Simulation summary

adsorbate-free Cu(111), surface Cu atom (bonded to 9 Cu, and to O of the adsorbate; 0.1 Å above the adsorbate-free surface's top heavy atom; one of 7 alike) beside the adsorbed product of the step RuO4 → RuO3* + O*, coverage 1.14 × 10¹⁴ cm⁻² by PBEsol ΔSCF on r2SCAN+rVV10 geometries (remark: its lab check passed, but had no case like this; the product may have lower forms) -> core-level Cu 2p3/2 binding energy (from the Fermi level, calibrated to one measured line) 932.50 eV, core-level Cu 2p3/2 binding-energy shift (relative to the substrate's own line) -0.31 eV